Computed values

V2AlC (vanadium aluminum carbide) (space group P6_3/mmc), bound O–vacancy pair, with the vacancy on the Al site,, 2 Al and 2 V around the oxygen atom by r²SCAN+rVV10 on rescaled r²SCAN geometries (remark: not checked against measurements) → binding energy of interstitial O to the vacancy (positive if they attract, without zero-point energy) 0.40 eV, binding energy of interstitial O to the vacancy (positive if they attract, with zero-point energy from r2SCAN) 0.41 eV
ZrN (space group Fm-3m), O trapped at a vacancy of Zr, O next to 3 Zr and 4 N by RPBE on rescaled r²SCAN geometries (remark: not checked against measurements; a site further from the vacancy may bind it more) → binding energy of interstitial O to the vacancy (positive if they attract, without zero-point energy) 0.13 eV, binding energy of interstitial O to the vacancy (positive if they attract, with zero-point energy from r2SCAN) 0.15 eV